First-principles data

formula & space group & system & method & remark & result \\
\hline
gaseous TaCl(OH) & - & name: chloro(hydroxo)tantalum & ωB97M-V//ωB97X-D3(BJ) & a ground state's spin is unsure & Ta 6s contribution to the orbital occupied by the extra electron at the optimized anion geometry 67 %; Ta 5d contribution to the orbital occupied by the extra electron at the optimized anion geometry 26 %; contribution from outside the free atoms' occupied shells to the extra electron's orbital in the optimised anion 6 %; root-mean-square (RMS) radius of the orbital occupied by the extra electron in the geometry-optimized anion 2.3 Å \\
silicon & #227 & periodically ordered alloy containing 1 Sb_Si per 16 Si lattice sites, modeled as electrically neutral Si$_{15}$Sb in a F$\bar{4}$3m cell & DFT (PBEsol) & - & mean lattice parameter ⟨a⟩ (host-cell basis) 5.488 Å \\